Relaxed structures from a DFT study of Cr on Ga's site at the Ga core of the perfect 60° dislocation in GaAs (F-43m)

They can include metastable forms and reference structures, such as a clean host or a free molecule. Learned potentials proposed many of the starting structures, and made any amorphous part.

The defect in the dipole's cell (As288CrGa287, charge -1, net moment 4 μB), relaxed in r2SCAN:
576
Lattice="18.9511 -19.7375 -0.8986 22.6495 19.7375 0.508 0 0 16.0337" pbc="T T T"
As 24.849 -0.425 -0.23
Ga 27.105 0.446 -0.198
As 23.019 -3.707 0.006
Ga 18.34 -2.878 -0.003
Ga 25.325 -2.862 0.015
Ga 23.181 -6.168 0.139
As 16.103 -3.75 0.086
As 20.637 -16.861 0.216
Ga 23.019 -16.026 0.21
As 23.186 -13.56 0.238
As 25.604 -10.278 0.23
Ga 20.927 -9.45 0.223
As 20.875 -6.99 0.162
As 27.951 -6.928 0.203
Ga 16.268 -6.191 0.225
As 30.311 -3.451 0.188
Ga 16.112 -16.027 0.282
As 16.272 -13.573 0.335
Ga 25.551 -12.767 0.252
Ga 18.576 -12.737 0.271
As 18.623 -10.282 0.27
Ga 27.95 -9.442 0.268
Ga 30.288 -5.994 0.269
Ga 14.067 -9.475 0.392
As 14.012 -7.053 0.394
Ga 11.643 -3.014 0.421
As 11.136 -0.638 0.388
As 11.784 -10.285 0.517
Ga 32.818 -2.748 0.482
Ga 9.473 -6.367 0.626
As 7.16 -7.047 0.73
As 9.469 -3.984 0.749
As 40.404 -0.436 0.67
Ga 35.837 0.499 0.729
As 33.376 -0.335 0.808
Ga 5.164 -2.857 0.88
Cr 30.849 0.535 0.921
As 36.441 2.901 0.863
Ga 32.093 3.955 1.032
Ga 34.436 7.045 0.97
As 5.703 -0.44 1.077
Ga 8.132 0.331 1.07
Ga 1.181 0.441 1.052
As 8.821 2.743 1.14
As 29.941 2.933 1.107
As 32.131 6.351 1.067
As 11.316 6.001 1.249
Ga 27.575 7.068 1.25
Ga 29.814 10.282 1.17
Ga 11.359 3.45 1.265
As 25.325 6.179 1.349
Ga 13.654 6.922 1.325
As 13.657 9.442 1.274
As 27.525 9.491 1.264
Ga 16.001 10.272 1.348
Ga 25.329 13.586 1.344
Ga 25.481 3.728 1.394
As 18.411 6.15 1.406
Ga 20.719 6.979 1.401
As 20.671 9.442 1.376
Ga 22.977 10.277 1.353
As 23.025 12.736 1.383
As 16.057 12.76 1.355
Ga 18.417 13.558 1.399
As 25.497 16.04 1.424
As 14.448 -0.542 1.545
As 16.259 2.834 1.46
As 23.235 2.857 1.5
Ga 18.564 3.683 1.489
As 18.605 16.024 1.462
Ga 20.98 16.863 1.47
As 21.382 -0.437 1.748
As 28.56 -0.256 1.735
Ga 16.681 0.385 1.665
Ga 23.647 0.414 1.731
As 19.525 -3.713 2.023
Ga 21.803 -2.879 1.981
As 26.607 -3.657 2.051
Ga 14.933 -2.927 2.073
Ga 28.92 -2.679 2.095
Ga 19.528 -16.023 2.228
Ga 22.035 -12.734 2.243
As 22.09 -10.27 2.23
Ga 24.42 -9.453 2.224
As 17.423 -7.009 2.229
As 24.388 -6.98 2.158
Ga 19.701 -6.167 2.158
Ga 26.713 -6.129 2.18
As 17.191 -16.882 2.268
As 19.706 -13.564 2.267
As 29.118 -10.319 2.292
Ga 17.483 -9.455 2.279
As 31.471 -6.89 2.304
Ga 15.176 -12.722 2.354
As 15.199 -10.288 2.381
Ga 12.868 -6.261 2.416
As 12.749 -3.847 2.404
Ga 10.635 -9.521 2.544
Ga 33.845 -6.115 2.454
As 33.987 -3.629 2.499
As 10.612 -7.121 2.602
Ga 36.42 -2.858 2.567
As 36.929 -0.423 2.688
Ga 39.322 0.424 2.679
Ga 6.072 -6.207 2.758
Ga 8.457 -3.093 2.795
As 6.154 -3.775 2.859
Ga 35.427 3.803 2.894
As 2.258 -0.416 3.05
Ga 32.277 0.767 2.965
As 33.146 3.082 3.009
As 35.535 6.224 2.956
As 9.046 -0.726 3.098
Ga 4.64 0.436 3.079
As 5.2 2.863 3.11
Ga 7.651 3.62 3.139
Ga 28.828 3.805 3.096
Ga 30.989 7.108 3.089
As 30.963 9.513 3.15
As 7.758 6.112 3.162
As 28.737 6.241 3.207
Ga 10.139 6.891 3.233
As 12.67 2.705 3.307
As 24.116 9.451 3.348
Ga 12.487 10.321 3.257
Ga 26.397 10.304 3.281
As 26.424 12.741 3.332
Ga 13.145 0.234 3.427
As 26.629 2.899 3.402
Ga 14.993 3.635 3.421
As 14.882 6.121 3.353
As 21.891 6.157 3.409
Ga 17.211 6.965 3.396
Ga 24.173 6.998 3.355
As 17.18 9.443 3.361
Ga 19.51 10.263 3.38
As 19.567 12.73 3.4
Ga 21.897 13.563 3.397
Ga 24.423 16.887 3.444
As 19.779 2.857 3.517
Ga 22.058 3.698 3.483
As 22.087 16.023 3.463
Ga 27.177 0.485 3.613
As 17.908 -0.443 3.717
As 24.914 -0.418 3.747
Ga 20.172 0.409 3.707
As 23.025 -3.702 4.015
Ga 18.341 -2.878 4.004
Ga 25.333 -2.861 4.004
Ga 23.185 -6.165 4.145
As 16.103 -3.75 4.095
As 20.639 -16.86 4.223
Ga 23.02 -16.025 4.218
As 23.188 -13.558 4.246
As 25.607 -10.274 4.238
Ga 20.928 -9.449 4.232
As 20.878 -6.988 4.17
As 27.96 -6.918 4.208
Ga 16.269 -6.19 4.233
As 30.332 -3.429 4.17
Ga 16.115 -16.032 4.286
As 16.273 -13.577 4.342
Ga 25.553 -12.764 4.26
Ga 18.577 -12.738 4.279
As 18.624 -10.282 4.278
Ga 27.954 -9.434 4.276
Ga 30.3 -5.974 4.273
Ga 14.068 -9.473 4.4
As 14.012 -7.051 4.403
Ga 11.642 -3.014 4.429
As 11.135 -0.639 4.398
As 11.785 -10.278 4.528
Ga 32.854 -2.723 4.504
Ga 9.471 -6.368 4.634
As 7.159 -7.05 4.738
As 40.405 -0.434 4.674
Ga 35.892 0.456 4.714
As 9.468 -3.985 4.757
As 33.494 -0.301 4.771
Ga 5.163 -2.857 4.889
As 36.456 2.876 4.86
Ga 32.139 3.992 5.032
Ga 34.439 7.055 4.98
As 5.701 -0.44 5.085
Ga 8.131 0.331 5.079
Ga 1.181 0.442 5.058
As 8.821 2.744 5.148
As 32.128 6.378 5.082
As 29.908 3.122 5.16
Ga 27.584 7.046 5.221
Ga 29.813 10.278 5.175
Ga 11.359 3.451 5.273
As 11.316 6.002 5.258
Ga 13.654 6.923 5.333
As 13.657 9.444 5.282
As 27.529 9.475 5.259
Ga 25.474 3.727 5.396
As 18.411 6.151 5.413
As 25.327 6.176 5.353
Ga 20.72 6.979 5.408
As 20.671 9.442 5.384
Ga 16.002 10.273 5.356
Ga 22.977 10.277 5.359
As 23.025 12.736 5.391
As 16.058 12.762 5.361
Ga 18.417 13.561 5.405
Ga 25.329 13.586 5.353
As 25.496 16.04 5.433
As 16.26 2.835 5.468
As 23.231 2.856 5.501
Ga 18.566 3.684 5.495
As 18.605 16.028 5.464
Ga 20.981 16.865 5.476
As 14.448 -0.541 5.553
As 21.397 -0.436 5.742
Ga 16.681 0.386 5.672
Ga 23.669 0.416 5.702
As 28.297 -0.361 5.753
As 19.526 -3.712 6.03
Ga 21.804 -2.879 5.987
Ga 30.286 0.907 6.042
As 26.615 -3.653 6.058
Ga 14.934 -2.927 6.081
Ga 28.964 -2.762 6.11
Ga 19.532 -16.022 6.236
As 22.094 -10.267 6.238
Ga 24.424 -9.45 6.231
As 17.423 -7.01 6.237
As 24.392 -6.974 6.166
Ga 19.702 -6.167 6.166
Ga 26.72 -6.13 6.187
As 17.197 -16.881 6.274
As 19.708 -13.563 6.275
Ga 22.038 -12.732 6.251
As 29.119 -10.318 6.299
Ga 17.483 -9.456 6.287
As 31.474 -6.886 6.309
Ga 15.178 -12.726 6.361
As 15.199 -10.29 6.388
Ga 12.869 -6.259 6.425
As 12.749 -3.846 6.412
Ga 33.85 -6.118 6.462
As 34.007 -3.634 6.509
Ga 10.637 -9.515 6.554
As 10.612 -7.116 6.612
Ga 36.439 -2.86 6.581
As 36.96 -0.428 6.702
Ga 39.339 0.422 6.694
Ga 6.071 -6.209 6.766
Ga 8.456 -3.094 6.803
Ga 32.565 0.724 6.821
As 6.153 -3.776 6.867
Ga 35.455 3.792 6.884
As 33.168 3.087 7.002
As 35.538 6.216 6.96
As 9.044 -0.726 7.107
As 2.255 -0.414 7.059
Ga 4.638 0.437 7.087
As 5.2 2.863 7.118
Ga 7.651 3.62 7.147
Ga 30.993 7.123 7.108
Ga 28.767 3.91 7.17
As 7.759 6.112 7.17
As 28.716 6.316 7.235
Ga 10.14 6.891 7.241
As 30.963 9.525 7.163
As 12.671 2.706 7.316
Ga 12.488 10.323 7.264
Ga 26.401 10.291 7.282
As 26.425 12.732 7.337
Ga 13.147 0.234 7.436
As 26.607 2.909 7.423
Ga 14.995 3.635 7.429
As 14.882 6.121 7.361
As 21.893 6.155 7.416
Ga 17.212 6.965 7.404
Ga 24.175 6.998 7.361
As 17.18 9.443 7.369
As 24.117 9.45 7.354
Ga 19.51 10.264 7.388
As 19.566 12.732 7.407
Ga 21.896 13.564 7.405
As 19.779 2.856 7.523
Ga 22.058 3.696 7.491
As 22.085 16.025 7.471
Ga 24.421 16.89 7.452
As 17.913 -0.443 7.721
Ga 20.18 0.409 7.707
Ga 27.063 0.491 7.702
As 24.838 -0.434 7.773
As 23.023 -3.706 8.023
Ga 18.341 -2.878 8.012
Ga 25.332 -2.869 8.017
As 16.103 -3.75 8.103
As 20.641 -16.86 8.232
Ga 23.021 -16.025 8.227
As 25.607 -10.274 8.246
Ga 20.928 -9.45 8.24
As 20.876 -6.989 8.179
As 27.96 -6.92 8.218
Ga 16.269 -6.191 8.241
Ga 23.184 -6.169 8.154
As 30.34 -3.437 8.198
Ga 16.12 -16.034 8.292
As 16.274 -13.579 8.35
As 23.188 -13.558 8.255
Ga 25.553 -12.765 8.268
Ga 18.578 -12.739 8.287
As 18.624 -10.283 8.286
Ga 27.955 -9.437 8.284
Ga 30.303 -5.99 8.284
Ga 14.068 -9.476 8.407
As 14.012 -7.053 8.41
Ga 11.642 -3.013 8.437
As 11.136 -0.638 8.404
As 11.784 -10.284 8.534
Ga 32.872 -2.741 8.511
Ga 9.471 -6.366 8.643
As 7.159 -7.046 8.748
As 40.41 -0.434 8.692
Ga 35.904 0.446 8.72
As 9.468 -3.983 8.766
As 33.502 -0.321 8.776
Ga 5.161 -2.857 8.896
As 36.46 2.87 8.865
Ga 32.138 3.972 9.034
Ga 34.442 7.047 8.985
As 5.697 -0.439 9.094
Ga 8.127 0.331 9.088
Ga 1.184 0.442 9.072
As 32.13 6.363 9.087
As 8.82 2.743 9.156
As 29.898 3.126 9.167
Ga 29.812 10.283 9.189
Ga 11.359 3.45 9.281
As 11.316 6.002 9.266
Ga 13.654 6.922 9.341
Ga 27.568 7.068 9.262
As 13.658 9.443 9.289
As 27.523 9.491 9.279
Ga 25.461 3.734 9.427
As 18.412 6.149 9.421
As 25.319 6.181 9.368
Ga 20.721 6.978 9.416
As 20.672 9.442 9.392
Ga 16.003 10.271 9.365
Ga 22.977 10.276 9.367
As 23.024 12.736 9.399
As 16.06 12.76 9.371
Ga 18.42 13.559 9.417
Ga 25.329 13.586 9.356
As 25.494 16.04 9.439
As 16.262 2.834 9.476
As 23.222 2.857 9.517
Ga 18.568 3.683 9.504
As 18.61 16.025 9.481
Ga 20.984 16.864 9.489
As 14.452 -0.541 9.56
Ga 16.685 0.385 9.678
Ga 23.633 0.417 9.737
As 21.374 -0.441 9.759
As 28.272 -0.359 9.777
As 19.524 -3.715 10.039
Ga 21.802 -2.881 9.997
As 26.607 -3.656 10.073
Ga 14.934 -2.927 10.089
Ga 28.952 -2.768 10.126
Ga 30.259 0.912 10.058
Ga 19.533 -16.022 10.245
As 22.093 -10.267 10.246
Ga 24.424 -9.451 10.24
As 17.422 -7.011 10.245
As 24.39 -6.976 10.175
Ga 19.7 -6.169 10.175
Ga 26.718 -6.135 10.198
As 17.197 -16.882 10.283
As 19.708 -13.563 10.283
Ga 22.038 -12.733 10.26
As 29.118 -10.32 10.308
Ga 17.483 -9.457 10.295
As 31.474 -6.891 10.322
Ga 15.178 -12.726 10.368
As 15.199 -10.291 10.396
Ga 12.869 -6.26 10.432
As 12.75 -3.847 10.419
Ga 33.85 -6.123 10.473
As 34.004 -3.637 10.528
Ga 10.636 -9.517 10.561
As 10.612 -7.118 10.619
Ga 36.437 -2.862 10.594
As 36.944 -0.428 10.725
Ga 39.332 0.423 10.708
Ga 6.07 -6.205 10.776
Ga 8.456 -3.092 10.812
Ga 32.546 0.739 10.798
As 6.153 -3.773 10.876
Ga 35.46 3.792 10.887
As 33.172 3.087 11.007
As 35.538 6.216 10.967
As 9.045 -0.725 11.114
As 2.255 -0.415 11.072
Ga 4.637 0.436 11.098
As 5.199 2.863 11.128
Ga 30.996 7.114 11.116
Ga 7.65 3.62 11.156
Ga 28.774 3.888 11.21
As 7.759 6.112 11.179
Ga 10.139 6.889 11.249
As 30.964 9.517 11.17
As 12.672 2.705 11.323
As 28.721 6.301 11.252
Ga 12.488 10.317 11.273
Ga 26.393 10.308 11.296
As 26.422 12.744 11.346
Ga 13.15 0.235 11.443
As 26.604 2.91 11.444
Ga 14.995 3.634 11.437
As 14.883 6.12 11.369
As 21.889 6.156 11.427
Ga 17.213 6.963 11.412
Ga 24.17 6.998 11.38
As 17.182 9.441 11.377
As 24.114 9.451 11.365
Ga 19.511 10.263 11.398
As 19.568 12.731 11.418
Ga 21.897 13.564 11.414
As 19.778 2.857 11.536
Ga 22.057 3.698 11.512
As 22.086 16.024 11.483
Ga 24.423 16.887 11.461
As 17.907 -0.444 11.733
Ga 20.171 0.409 11.726
Ga 27.053 0.494 11.741
As 24.829 -0.434 11.788
As 23.019 -3.708 12.033
Ga 18.34 -2.879 12.021
Ga 25.327 -2.869 12.036
As 16.102 -3.751 12.111
As 20.636 -16.861 12.243
Ga 23.019 -16.026 12.236
Ga 20.927 -9.451 12.248
As 20.875 -6.99 12.187
As 27.954 -6.924 12.229
Ga 16.268 -6.191 12.249
Ga 23.182 -6.17 12.164
As 30.323 -3.448 12.208
Ga 16.12 -16.033 12.3
As 23.186 -13.559 12.264
Ga 25.552 -12.767 12.277
Ga 18.577 -12.739 12.295
As 18.623 -10.283 12.295
As 25.605 -10.276 12.255
Ga 27.952 -9.441 12.294
Ga 30.296 -5.999 12.295
As 16.274 -13.578 12.358
Ga 14.067 -9.476 12.415
As 14.011 -7.053 12.418
Ga 11.643 -3.014 12.445
As 11.138 -0.638 12.41
As 11.784 -10.283 12.542
Ga 32.842 -2.759 12.525
Ga 9.472 -6.366 12.651
As 40.398 -0.433 12.708
Ga 35.876 0.453 12.74
As 7.16 -7.047 12.755
As 9.469 -3.983 12.773
As 33.444 -0.323 12.766
Ga 5.163 -2.856 12.906
As 36.459 2.872 12.872
Ga 32.142 3.965 13.045
Ga 34.439 7.048 12.992
As 5.701 -0.439 13.103
Ga 8.129 0.331 13.096
Ga 1.177 0.442 13.084
As 32.13 6.357 13.098
As 8.82 2.743 13.165
As 29.913 3.109 13.205
Ga 29.814 10.282 13.196
Ga 11.36 3.45 13.289
As 11.316 6 13.274
Ga 13.655 6.92 13.349
Ga 27.562 7.079 13.265
As 13.658 9.44 13.298
As 27.521 9.499 13.283
As 18.411 6.15 13.431
As 25.32 6.178 13.379
Ga 20.719 6.978 13.429
As 20.671 9.441 13.402
Ga 16.003 10.267 13.373
Ga 22.976 10.278 13.377
As 23.025 12.736 13.408
As 16.06 12.755 13.38
Ga 18.418 13.559 13.427
Ga 25.329 13.587 13.37
As 16.26 2.834 13.485
As 23.23 2.859 13.532
Ga 18.565 3.683 13.515
Ga 25.478 3.727 13.466
As 18.605 16.026 13.496
As 25.496 16.04 13.45
Ga 20.98 16.864 13.499
As 14.449 -0.541 13.57
Ga 16.682 0.385 13.69
As 21.378 -0.438 13.772
As 28.26 -0.357 13.796
Ga 23.641 0.419 13.761
As 19.523 -3.714 14.047
Ga 21.8 -2.879 14.008
As 26.606 -3.654 14.085
Ga 14.934 -2.927 14.098
Ga 28.951 -2.759 14.143
Ga 24.422 -9.452 14.249
As 24.388 -6.977 14.184
Ga 19.7 -6.168 14.184
Ga 26.715 -6.133 14.209
As 17.185 -16.882 14.297
Ga 19.526 -16.023 14.255
As 19.705 -13.564 14.293
Ga 22.036 -12.734 14.269
As 22.091 -10.268 14.255
As 29.116 -10.322 14.317
Ga 17.484 -9.455 14.304
As 17.422 -7.009 14.254
As 31.469 -6.896 14.332
Ga 30.199 0.945 14.256
Ga 15.181 -12.721 14.377
As 15.2 -10.287 14.405
Ga 12.87 -6.259 14.441
As 12.75 -3.846 14.428
Ga 33.845 -6.128 14.477
As 33.992 -3.645 14.533
Ga 10.639 -9.515 14.57
As 10.614 -7.117 14.628
Ga 36.42 -2.859 14.605
As 36.904 -0.42 14.749
Ga 39.309 0.425 14.721
Ga 6.072 -6.207 14.784
Ga 8.457 -3.093 14.82
Ga 32.627 0.757 14.818
As 6.155 -3.775 14.884
Ga 35.471 3.808 14.892
As 33.187 3.11 15.025
As 35.541 6.227 14.975
As 9.047 -0.726 15.122
As 2.258 -0.416 15.078
Ga 4.64 0.436 15.105
As 5.2 2.863 15.136
Ga 30.994 7.119 15.127
Ga 7.65 3.619 15.164
As 7.758 6.111 15.187
As 28.714 6.33 15.25
As 30.967 9.522 15.177
As 12.67 2.705 15.332
Ga 28.82 3.928 15.267
Ga 10.139 6.888 15.257
Ga 12.486 10.316 15.281
Ga 26.397 10.301 15.309
Ga 14.994 3.634 15.447
As 14.882 6.12 15.378
As 21.891 6.156 15.436
Ga 17.211 6.964 15.422
Ga 24.173 7.002 15.387
As 17.18 9.442 15.387
As 24.115 9.453 15.374
Ga 19.51 10.262 15.406
As 19.568 12.729 15.426
As 26.424 12.739 15.357
Ga 21.897 13.563 15.423
Ga 13.146 0.234 15.452
As 19.777 2.857 15.544
As 26.651 2.889 15.451
Ga 22.056 3.697 15.52
As 22.087 16.022 15.491
Ga 24.423 16.888 15.47
As 17.908 -0.444 15.743
Ga 20.173 0.409 15.736
